Q: What does DFT (PBEsol) give for the band of the Mo-O stretch of O bonded to Mo (mixed with the Si-O stretch of O bonded to Mo and Si; the higher in wavenumber of 2 such; one mode per cell) at the reacting site after the step O-MoOCl3* + H → O-MoOCl2* + HCl (earlier: MoOCl4 binds at O-H and loses Cl as HCl) on low-cristobalite SiO2(101) (single-silanol coverage: 4.9 nm⁻²) (1.6 nm² cell) (remark: the product may have lower forms)?
A: The bond length averaged over the stretching bonds is 1.665 angstrom.